* HfZr3N (Pm-3m), neutral Zr vacancy, 40-atom cell, from the pure elements: SCAN+rVV10 (remark: doubtful: it includes the strain energy of another functional's geometry) E_f 4.14 eV
* In2Ba2O5 (C2/c, #15), V_Ba⁰ center (site 2 of 2), 36-atom simulation cell, with respect to the elemental phases: r²SCAN E_f 8.93 eV
* SnZnCu2S4 (P-42c, #112), V_Sn⁰ center, 32-atom simulation cell, with respect to the elemental phases: PBEsol+D3(BJ) (remark: doubtful: it includes the strain energy of another functional's geometry) E_f 4.12 eV
* Au2In3Sn (P-4m2), neutral In vacancy (site 1 of 3), 24-atom cell, from the pure elements: SevenNet-0 (machine-learned potential) E_f 0.46 eV
* SnZnMnSe4 (Imma, #74), Se_i⁰ center, 28-atom simulation cell, with respect to the elemental phases: PBEsol E_f 1.49 eV
* VNiNa2F7 (Imma, #74), v_Na⁰ center (site 1 of 2), 44-atom simulation cell, with respect to the elemental phases: PBEsol (remark: not the ground state) E_f 2.45 eV
* VSiSb (P4/nmm, #129), Si_Sb⁰ center, 24-atom simulation cell, with respect to the elemental phases: PET-MAD-S 1.6 (machine-learned potential) E_f 0.07 eV
* Hf3Sc2YN6 (C2/m, #12), Hf_Sc⁰ center, 36-atom simulation cell, with respect to the elemental phases: HSE06 (remark: doubtful: it includes the strain energy of another functional's geometry) E_f 0.79 eV
* Al6Ag (R-3m, #166), Al_i⁰ center, 28-atom simulation cell, Ag-rich chemical potentials: MS0 (remark: doubtful: it includes the strain energy of another functional's geometry) E_f 3.43 eV
* MgS (F-43m, #216), Li_i⁰ center, 54-atom simulation cell, Mg-rich chemical potentials: MACE-MPA-0 (machine-learned potential) E_f -0.65 eV
* Ir3CrLa2P4 (P-4m2, #115), Cr_P⁰ center (site 1 of 3), 30-atom simulation cell, with respect to the elemental phases: r²SCAN (remark: not the ground state) E_f 2.13 eV
* HgNaCsS2 (C2/m, #12), Na_i⁰ center, 30-atom simulation cell, with respect to the elemental phases: PBEsol E_f 0.61 eV
* ZrY2MgO6 (P2_1/c, #14), V_O⁰ center (site 3 of 3), 40-atom simulation cell, with respect to the elemental phases: r2SCAN+rVV10 E_f 7.27 eV
* TiS2 (I4/m, #87), S_Ti⁰ center, 36-atom simulation cell, Ti-rich chemical potentials: PBEsol E_f 7.16 eV
* SnV2O6 (P-31m, #162), v_V⁰ center, 27-atom simulation cell, with respect to the elemental phases: r2SCAN+rVV10 (remark: doubtful: it includes the strain energy of another functional's geometry) E_f 5.32 eV
* SnPdScLi (F-43m, #216), Sc_Li⁰ center, 32-atom simulation cell, with respect to the elemental phases: r²SCAN E_f 1.57 eV
* Sn2In4Au3 (I-4m2, #119), V_Au⁰ center (next to 4 In and 4 Sn), 45-atom simulation cell, with respect to the elemental phases: HSE06 (remark: doubtful: it includes the strain energy of another functional's geometry) E_f 0.99 eV
* ordered InSe0.875S0.125 (P3m1, #156), V_In⁰ center (site 2 of 8), 48-atom simulation cell, with respect to the elemental phases: LDA (remark: doubtful: it includes the strain energy of another functional's geometry) E_f 2.61 eV
* GaAgTe2 (R3m, #160), V_Ga⁰ center, 28-atom simulation cell, with respect to the elemental phases: optB88-vdW (remark: doubtful: it includes the strain energy of another functional's geometry) E_f 0.67 eV
* SnMg4SiO8 (C2/m, #12), Si_i⁰ center, 28-atom simulation cell, with respect to the elemental phases: PBEsol E_f 3.72 eV
* Nb2MoReSe8 (Pmm2), neutral Re-on-Se antisite (site 2 of 4), 24-atom cell, from the pure elements: HSE06 (remark: doubtful: it includes the strain energy of another functional's geometry) E_f 4.44 eV
* PtRu5 (P-62m, #189), Ru_Pt⁰ center, 36-atom simulation cell, Ru-rich chemical potentials: HSE06 (remark: doubtful: it includes the strain energy of another functional's geometry) E_f -0.07 eV
* Al3Ga2InP6 (P3m1, #156), Al_In⁰ center, 48-atom simulation cell, with respect to the elemental phases: LDA (remark: doubtful: it includes the strain energy of another functional's geometry) E_f -0.95 eV
* Ga9Zn3Sr (P-1, #2), Sr_i⁰ center, 26-atom simulation cell, with respect to the elemental phases: WC (remark: doubtful: it includes the strain energy of another functional's geometry) E_f 0.19 eV
* PdSnS4 (C2/m), neutral Sn-on-Pd antisite, 36-atom cell, from the pure elements: optB88-vdW (remark: doubtful: it includes the strain energy of another functional's geometry) E_f 0.01 eV
* Ir2CaSrSi2 (P4mm, #99), V_Ir⁰ center, 24-atom simulation cell, with respect to the elemental phases: HSE06 (remark: doubtful: it includes the strain energy of another functional's geometry) E_f 2.73 eV
* Al5InAs6 (R3, #146), In_i⁰ center, 24-atom simulation cell, with respect to the elemental phases: r²SCAN E_f 3.93 eV
* Al6Cd4O12Te (I-43m, #217), Cd_i⁰ center, 46-atom simulation cell, with respect to the elemental phases: r2SCAN+rVV10 E_f 2.17 eV
* CoTlB2O6 (R-3, #148), Co_B⁰ center, 30-atom simulation cell, with respect to the elemental phases: r²SCAN E_f 3.64 eV
* NiY8 (P-62m, #189), Y_i⁰ center, 27-atom simulation cell, Ni-rich chemical potentials: HSE06 (remark: doubtful: it includes the strain energy of another functional's geometry) E_f 1.86 eV
* NbTaHf (P3m1, #156), Nb_Ta⁰ center, 27-atom simulation cell, with respect to the elemental phases: r2SCAN+SOC (remark: doubtful: it includes the strain energy of another functional's geometry) E_f -0.09 eV
* SnPtSe4 (P-3m1), neutral Pt vacancy, 48-atom cell, from the pure elements: rVV10 E_f 2.93 eV